First-principles data

K₂Be₂PAs [P-6m2, No. 187]
functional: r2SCAN meta-GGA
average electron effective mass: 0.45 m0

SrCaCdAsSb [Cmc2₁, No. 36]
functional: MS1
average electron effective mass: 0.13 m0

Be₂Cd₂SeS₃ [Pm, No. 6]
functional: DFT (PBEsol)
average electron effective mass: 0.23 m0

BaTaNbO₆ [Cm, No. 8]
functional: r2SCAN meta-GGA
average electron effective mass: 1.32 m0